compound	theory	remark	thermochemical threshold Eth(0 K) [eV]
electron-impact polar dissociation of CdF gas to F⁻ + Cd⁺	ωB97M-V//ωB97X-D3(BJ)	not checked against measurements	8.05
SiHBrI + F⁺ + 2e⁻ channel in the electron ionization of gas-phase SiHFBrI	B2GP-PLYP-D3(BJ)//ωB97X-D3(BJ)	not checked against measurements	23.70
reaction TiCl2(NH2)2(g) + e⁻ → TiCl2(NH2)⁺(g) + NH2⁻(g) + e⁻	r2SCAN-D4//ωB97X-D3(BJ)	not checked against measurements	10.82
dissociative electron capture by gaseous WF3Cl3 to give WF3Cl2 + Cl⁻	r2SCAN-D4//ωB97X-D3(BJ)	not checked against measurements	-0.55